Calculated properties

Compound; Space group; Case; Method; Remark; Result; expt.
monoclinic Sc2SrBaTe6; Cm, #8; -; r2SCAN; -; "lowest zone-center optical phonon frequency (negative if imaginary) 39.95 1/cm; mean high-frequency relative permittivity 8.194; isotropically averaged refractive index n(λ → ∞) 2.862"; -
orthorhombic Si3GeS4Se4; Imm2, #44; -; rVV10; -; calculated VBM–CBM gap 1.0 eV; -
Y2Ag2Se3S; Cm; at 4 GPa; PBEsol; -; "lowest zone-center optical phonon frequency (negative if imaginary) 59.47 1/cm; mean high-frequency relative permittivity 9.109; isotropically averaged refractive index n(λ → ∞) 3.018"; -
1T-PtSe2; -; +1.5% shear strain between [11-20] and [0001]; LDA; doubtful: it relaxed to a cell whose proportions differ from the given one's by over 8%; "D(E) averaged from about 0.2 eV below to about 0.2 eV above EF 0.276 states/eV per atom; mean carrier speed at the Fermi energy 4.738 10⁵ m/s; E(ε) − E(0) 0.677 meV per atom; shearing stress 0.734 GPa"; -
Rh6Al2B; Fm-3m; -; PET-MAD-S 1.6 (machine-learned potential); -; lowest zone-center optical phonon frequency (negative if imaginary) 35.50 1/cm; -
GeSiC; Imm2; +3% uniaxial strain along [100], other dimensions held; HSE12; doubtful; calculated VBM–CBM gap 0.7 eV; -
cubic In2MgSr; Fm-3m, #225; -; PET-OMAD-S (machine-learned potential); -; "polycrystalline longitudinal elastic wave velocity vl 3.102 km s⁻¹; vt (polycrystal) 1.502 km s⁻¹; Debye temperature from elastic constants 169.0 K"; -
MoNb4N5; P-6m2; -; PBEsol; -; "D(E) averaged from about 0.2 eV below to about 0.2 eV above EF 0.236 states/eV per atom; GH 225.9 GPa; VRH Young's modulus 556.7 GPa; c11 631.4 GPa; c12 188.2 GPa; c13 174.9 GPa"; -
monoclinic BiAuO2; C2/m, #12; -; r2SCAN; -; calculated VBM–CBM gap 1.4 eV; -
TiNiCuAl; F-43m; +0.5% biaxial strain in the (001) plane; EAM (force field); -; cell volume per atom 14 Å³/atom; -
rhombohedral Sr2LiO6I; R-3, #148; -; PBEsol+D3(BJ); -; static dielectric constant ε0 14; -
cubic SnAg7; Fm-3m, #225; +1.5% biaxial strain in the (111) plane; HSE12s; -; cell volume per atom 19 Å³/atom; -
rhombohedral WIn6O12; R-3, #148; -1.5% biaxial strain in the (0001) plane; PBEsol; without LO-TO splitting; ω_max(Γ) 804 1/cm; -
monoclinic AuAgS2; C2/m, #12; -; HSE06+D3(BJ); -; "GH 16.43 GPa; VRH Young's modulus 44.05 GPa; ν (Hill average) 0.341; polycrystalline longitudinal elastic wave velocity vl 2.956 km s⁻¹; vt (polycrystal) 1.454 km s⁻¹; Debye temperature from elastic constants 179.9 K"; -
tetragonal Ga2ScYN4; P4mm, #99; -; LC-ωPBE; -; calculated minimum direct band gap 6.421 eV; -
tetragonal NiNbV2; P4/mmm, #123; -; r2SCAN; -; cell volume per atom 14 Å³/atom; -
orthorhombic IrCrTe; Cmcm, #63; +2.4% shear strain between [010] and [001]; PBEsol; -; D(E) averaged from about 0.2 eV below to about 0.2 eV above EF 0.404 states/eV per atom; -
tetragonal HfCaN2; P4/nmm, #129; -; PET-OMat-S (machine-learned potential); without LO-TO splitting; ω_max(Γ) 731 1/cm; -
TiO2(B); C2/m, #12; +1.5% uniaxial strain along [001]; r2SCAN; -; "lowest zone-center optical phonon frequency (negative if imaginary) 131.4 1/cm; mean high-frequency relative permittivity 5.514; isotropically averaged refractive index n(λ → ∞) 2.348"; "unstrained TiO2 (phase not stated): refractive index = 2.9 (at 488 nm, 298 K); unstrained TiO2 (rutile, P42/mnm): electronic permittivity = 7.37 (weighted mean over directions)"
trigonal V2Au2MgBaO8; P-3, #147; on the lattice of BaMgAg2V2O8; r2SCAN; without LO-TO splitting; ω_max(Γ) 882 1/cm; -
hcp In; P63/mmc; -; PBEsol; -; lowest zone-center optical phonon frequency (negative if imaginary) 37.14 1/cm; -
PtNiGe2Si2; R-3m; -1.2% uniaxial strain along [0001]; optPBE-vdW; -; D(E) averaged from about 0.2 eV below to about 0.2 eV above EF 0.335 states/eV per atom; -
monoclinic Cs5H3F2; C2/m, #12; -; PET-MAD-S 1.6 (machine-learned potential); -; lowest zone-center optical phonon frequency (negative if imaginary) 35.98 1/cm; -
tetragonal Ti2Ba3S6; I4/mmm, #139; +1% biaxial strain in the (001) plane; PBEsol; -; magnetization M 0.0 μB per atom; -